| Formula | Space group | Method | Spin-orbit-corrected G0W0 inversion energy (positive for normal, negative for inverted ordering) [eV] | Calculated G0W0 gap at the same k-point without SOC [eV] |
|---|---|---|---|---|
| zinc-blende InAs | F-43m | G0W0@HSE06, with HSE06's spin-orbit coupling | 0.41 | 0.53 |
| GaSb-I | - | G0W0@HSE06, with HSE06's spin-orbit coupling | 0.86 | 1.10 |
| zinc-blende InSb | F-43m | G0W0@HSE06, with HSE06's spin-orbit coupling | 0.10 | 0.37 |